First-principles data

When a hydrogen interstitial defect in monoclinic Ba₂B₄Se₁₃ (space group P2₁/c, No. 14) (Δμ at the growth limit of lowest defect ΔHf) is calculated with r2SCAN with HSE06 band edges (remark: further charges may be stable), the E_form (EF at midgap) is 1.12 eV. When interstitial oxygen in monoclinic Ga₂Si₂O₇ (space group P2₁/c, No. 14) (Δμ at the growth limit of lowest defect ΔHf) is calculated with r2SCAN with HSE06 band edges (remark: further charges may be stable), the E_form (EF at midgap) is 3.29 eV. When interstitial Se in YAgSe2 (space group P212121) (in the growth that favours it most) is calculated with r2SCAN with HSE06 band edges (remark: further charges may be stable), the E_form (EF at midgap) is 0.85 eV. When interstitial H in MgZn2N2 (space group P-3m1) (in the growth that favours it most) is calculated with r2SCAN with HSE06 band edges, the E_form (EF at midgap) is 0.56 eV. We ran r2SCAN with HSE06 band edges on P on N's site in α-SrCN2 (space group Pnma) (site 4c at 0.42 0.25 0.32, in the growth that favours it most) (remark: further charges may be stable) and found that its E_form (EF at midgap) is 1.65 eV. We ran r2SCAN with HSE06 band edges on a hydrogen interstitial defect in O-form phosphorus(V) oxide (Δμ at the growth limit of lowest defect ΔHf) and found that its E_form (EF at midgap) is 1.06 eV. When a hydrogen interstitial defect in tetragonal strontium tungsten oxide (Δμ at the growth limit of lowest defect ΔHf) is calculated with r2SCAN with HSE06 band edges, the E_form (EF at midgap) is 1.18 eV. We ran r2SCAN+rVV10 with HSE06 band edges on a praseodymium dopant on a cadmium site in tetragonal ordered Mg₀.₂₅Cd₀.₅Zn₀.₂₅Se (space group I4̄, No. 82) (Wyckoff position 2c at (0, 0.5, 0.25), growth conditions giving the defect its lowest formation energy) (remark: further charges may be stable) and found that its E_form (EF at midgap) is 0.86 eV. When a hydrogen interstitial defect in half-Heusler PtTmSb (Δμ at the growth limit of lowest defect ΔHf) is calculated with r2SCAN with HSE06 band edges, the E_form (EF at midgap) is 1.68 eV. We ran r2SCAN+rVV10 with HSE06 band edges on a nitrogen dopant on a selenium site in rhombohedral ordered MgTe₀.₂₅Se₀.₇₅ (space group R3m, No. 160) (3a position (0, 0, 0.06), optimal growth conditions for forming this defect) and found that its E_form (EF at midgap) is 1.12 eV. We ran r2SCAN with HSE06 band edges on a hydrogen interstitial defect in antipolar orthorhombic zirconium oxide (Δμ at the growth limit of lowest defect ΔHf) and found that its E_form (EF at midgap) is 0.66 eV. We ran r2SCAN+rVV10 with HSE06 band edges on a chlorine dopant on a sulfur site in tetragonal TiBa₃S₅ (space group I4/mcm, No. 140) (Wyckoff position 4c at (0, 0, 0), growth conditions giving the defect its lowest formation energy) and found that its E_form (EF at midgap) is -0.63 eV. When a magnesium dopant on a gallium site in trigonal SnGaBaH (space group P3m1, No. 156) (in equilibrium with the competing phases the host would decompose into) is calculated with r2SCAN with HSE06 band edges, the E_form (EF at midgap) is 0.31 eV. We ran r2SCAN+rVV10 with HSE06 band edges on a carbon dopant on a phosphorus site in monoclinic AlSr₂GeP (space group P2₁/m, No. 11) (Δμ at the growth limit of lowest defect ΔHf) and found that its E_form (EF at midgap) is 1.66 eV. When a hydrogen interstitial defect in indium(III) antimonide (Δμ at the growth limit of lowest defect ΔHf) is calculated with r2SCAN+rVV10 with HSE06 band edges, the E_form (EF at midgap) is 1.63 eV. We ran r2SCAN with HSE06 band edges on a promethium dopant on an indium site in cubic barium indium tantalate (space group Fm3̄m, No. 225) (Δμ at the growth limit of lowest defect ΔHf) (remark: further charges may be stable) and found that its E_form (EF at midgap) is 0.43 eV. We ran r2SCAN with HSE06 band edges on an antimony dopant on a germanium site in orthorhombic Ag₂GeS₃ (space group Cmc2₁, No. 36) (Δμ at the growth limit of lowest defect ΔHf) and found that its E_form (EF at midgap) is 0.74 eV. When a tin dopant on an indium site in cubic ordered In₀.₇₅Al₀.₂₅Sb (space group P4̄3m, No. 215) (Δμ at the growth limit of lowest defect ΔHf) is calculated with r2SCAN+rVV10 with HSE06 band edges, the E_form (EF at midgap) is 0.20 eV. We ran r2SCAN+rVV10 with HSE06 band edges on a fluorine dopant on a selenium site in orthorhombic NbAg₃Se₂S₂ (space group Cmm2, No. 35) (Δμ at the growth limit of lowest defect ΔHf) and found that its E_form (EF at midgap) is 2.37 eV. When C on O's site in Zn2AlO2N (space group Cmc21) (in equilibrium with the phases into which the crystal would decompose) is calculated with r2SCAN with HSE06 band edges (remark: further charges may be stable), the E_form (EF at midgap) is 5.06 eV. We ran r2SCAN with HSE06 band edges on an yttrium-site vacancy in monoclinic Ta₃YO₉ (space group P2₁/m, No. 11) (Δμ at the growth limit of lowest defect ΔHf) (remark: By its imaginary polar vibration the perfect crystal would distort at 0 K, and these numbers are for the undistorted form) and found that its E_form (EF at midgap) is 1.48 eV. When an antimony dopant on a tellurium site in trigonal ScSiTe₃ (space group P3̄1m, No. 162) (Δμ at the growth limit of lowest defect ΔHf) is calculated with r2SCAN+rVV10 with HSE06 band edges, the E_form (EF at midgap) is 1.51 eV. We ran r2SCAN with HSE06 band edges on interstitial silicon in orthorhombic calcium silicon nitride (space group Pbca, No. 61) (Δμ at the growth limit of lowest defect ΔHf) and found that its E_form (EF at midgap) is 5.37 eV. When Sn on Bi's site in alpha-Bi2O2(SeO3) (space group Aem2) (site 4c at 0.38 0.25 0.47, in the growth that favours it most) is calculated with r2SCAN+rVV10 with HSE06 band edges, the E_form (EF at midgap) is 1.54 eV. We ran r2SCAN with HSE06 band edges on a hydrogen interstitial defect in tetragonal GaAg₂BO₄ (space group I4̄, No. 82) (in equilibrium with the competing phases the host would decompose into) and found that its E_form (EF at midgap) is 1.00 eV. We ran r2SCAN with HSE06 band edges on an oxygen-site vacancy in monoclinic Ti₃O₃N₂ (space group Cm, No. 8) (2a site (0.91, 0, 0.56), in equilibrium with the host's decomposition products) (remark: further charges may be stable) and found that its E_form (EF at midgap) is 0.39 eV. When a hydrogen interstitial defect in rhombohedral RhTe₆I₃ (space group R3̄c, No. 167) (Δμ at the growth limit of lowest defect ΔHf) is calculated with r2SCAN+rVV10 with HSE06 band edges, the E_form (EF at midgap) is 1.53 eV. When interstitial H in CaMgSi2O6 (space group C2/c) (in the growth that favours it most) is calculated with r2SCAN with HSE06 band edges, the E_form (EF at midgap) is 1.27 eV. We ran r2SCAN+rVV10 with HSE06 band edges on a hydrogen-site vacancy in monoclinic C₁₆H₆O₈Pb₂ (space group C2/m, No. 12) (8j site at (0.09, 0.38, 0.72), in equilibrium with the host's decomposition products) and found that its E_form (EF at midgap) is 2.14 eV. When a magnesium dopant on a lanthanum site in orthorhombic Hf₂CuLaN₄ (space group Cmcm, No. 63) (in equilibrium with the competing phases the host would decompose into) is calculated with r2SCAN with HSE06 band edges (remark: further charges may be stable), the E_form (EF at midgap) is 2.22 eV. We ran r2SCAN+rVV10 with HSE06 band edges on an oxygen-site vacancy in triclinic C₂₀H₁₄N₂O₈ (space group P1̄, No. 2) (Wyckoff 2i, x = 0.41, y = 0.41, z = 0.39, at equilibrium with the decomposition phases) and found that its E_form (EF at midgap) is 0.60 eV. When a molybdenum-site vacancy in β-moly disilicide (space group P6₂22, No. 180) (Δμ at the growth limit of lowest defect ΔHf) is calculated with r2SCAN with HSE06 band edges, the E_form (EF at midgap) is 1.63 eV.